Simulation summary

Crystal; Symmetry; Functional; E_form [eV per atom]
Pd₂Cu₂Au intermetallic; C2/m, No. 12; r²SCAN; -0.11
L12 Pt₃Ni; -; r²SCAN; -0.09
sodium magnesium uranium sulfide (Na₂Mg₂US₆); C2/m, No. 12; r²SCAN; -1.51
La₂Ag₂Ga₃ intermetallic; C2/m, No. 12; r²SCAN; -0.48
Cu3MgMn4O12; Im-3; r2SCAN+U; -1.61
plutonium tantalum oxide (PuTaO₄); P2/c, No. 13; r²SCAN; -3.36
Y8Te4Se3S; R-3m; r2SCAN+rVV10; -1.84
KEu2F8; C2/m; r²SCAN; -3.47